First-principles data

Q: What does r2SCAN+rVV10 give for a sheet of cobalt(III) chloride (P-31m, trigonal) (1L nanosheet)?
A: The mean nearest-neighbour distance is 2.239 Å, the thickness d from the bottommost to the topmost atom is 2.531 Å and the lattice parameter a is 5.723 Å.

Q: What does DFT-PBEsol give for the (10-11) surface of Fe7Zr6 (R-3m, rhombohedral) (thickness t = 4.2 Å)?
A: The mean nearest-neighbour distance is 2.452 Å, the film thickness (nucleus to nucleus) is 3.827 Å and the minimum atomic pair distance r_min is 2.266 Å.

Task: estimate the DFT-r2SCAN result for the (100) surface of GaPd2Sr2 (C2/c, monoclinic) (thickness t = 9.8 Å).
Answer: mean nearest-neighbour distance 2.726 Å, film thickness (nucleus to nucleus) 8.471 Å and minimum atomic pair distance r_min 2.513 Å

Q: What does DFT-r2SCAN give for the (100) surface of Ag3PSe4 (Pmn21, orthorhombic) (thickness t = 11.8 Å)?
A: The mean nearest-neighbour distance is 2.363 Å, the film thickness (nucleus to nucleus) is 11.65 Å and the minimum atomic pair distance r_min is 2.184 Å.

Task: estimate the DFT-HSE06 result for the (001) surface of ScAsSe (Pnma, orthorhombic) (thickness t = 4.5 Å).
Answer: mean nearest-neighbour distance 2.562 Å, film thickness (nucleus to nucleus) 3.526 Å and minimum atomic pair distance r_min 2.562 Å

Task: estimate the DFT-PBEsol result for a (001) film of Al8RhIr2 (thickness ≈ 11 Å, indices referred to the ordered cell, Pt substituted for the outermost Al).
Answer: mean nearest-neighbour distance 2.459 Å, thickness d from the bottommost to the topmost atom 9.810 Å and shortest interatomic distance between a substituted site and the remainder of the film 2.494 Å

Q: What does DFT-HSE06 give for the (11-20) surface of BeCd3S2Te2 (R3m) (6.3 Å film)?
A: The mean nearest-neighbour distance is 2.404 Å, the film thickness (nucleus to nucleus) is 5.148 Å and the minimum atomic pair distance r_min is 1.982 Å.

Q: What does DFT-r2SCAN give for the (110) surface of vanadium nitride (I41md, tetragonal) (thickness t = 6.6 Å)?
A: The mean nearest-neighbour distance is 1.992 Å, the film thickness (nucleus to nucleus) is 5.675 Å and the minimum atomic pair distance r_min is 1.922 Å.

Q: What does DFT-PBEsol give for the (11-20) surface of Ru3Co2Ni (P3m1) (3.9 Å film)?
A: The mean nearest-neighbour distance is 2.361 Å, the film thickness (nucleus to nucleus) is 2.480 Å and the minimum atomic pair distance r_min is 2.236 Å.

Task: estimate the HSE06+D3 result for a sheet of TiS2I2 (P-1, triclinic) (1L nanosheet).
Answer: mean nearest-neighbour distance 2.422 Å, thickness d from the bottommost to the topmost atom 3.810 Å, lattice parameter a 7.085 Å and lattice parameter b 11.82 Å

Q: What does DFT-PBEsol give for a (110) film of AgW6 (~8 Å slab cut parallel to {521} of the cubic parent structure, with Re occupying the outermost W sites)?
A: The mean nearest-neighbour distance is 2.547 Å, the thickness d from the bottommost to the topmost atom is 6.862 Å and the shortest interatomic distance between a substituted site and the remainder of the film is 2.423 Å.

Q: What does DFT-r2SCAN give for the (11-20) surface of thallium hexafluorogermanate (P-3m1, trigonal) (thickness t = 5.8 Å)?
A: The mean nearest-neighbour distance is 1.981 Å, the film thickness (nucleus to nucleus) is 4.604 Å and the minimum atomic pair distance r_min is 1.780 Å.